Simulation summary

ZnMg₂S₃ in Cc
functional: r²SCAN
static k value: 7

α-Bi₂O₃, +1.6% biaxial strain in (001), no Poisson relaxation
functional: r²SCAN
static k value: 31
experiment: unstrained Bi2O3 (P21/c): static permittivity 18.2 (298 K, at 2 MHz)